First-principles data

Compound  Case  Theory  Remark  Result
clean (100) surface of TiN  reaction [C4H9S]* + HfCl4 → Cl* + [C4H9S]HfCl3 at a full inhibitor layer of butanethiol (bound by BuSH → C4H9S* + ½ H2; 5.6 per nm²), less one molecule per cell,, surface cell area 1.78 nm²  rev-vdW-DF2//r2SCAN+rVV10  not checked against measurements; from a constrained structure, not a true saddle; the constraint may raise the top; the products lie above the transition state; the reference layer relaxed to a lower form  energy of the transition state with respect to the separated reactants 0.79 eV
hydroxylated α-Al2O3(0001), with 15.3 bridging OH per nm²  reaction O-H* + Si2Cl6 → O-Si(SiCl3)Cl2* + HCl (first ligand exchange; SiCl3 = trichlorosilyl), 1.37 nm² cell  ωB97M-V//r2SCAN+rVV10  r2SCAN+rVV10 missed its lab check on barriers  E_TS − E(separated reactants) 0.12 eV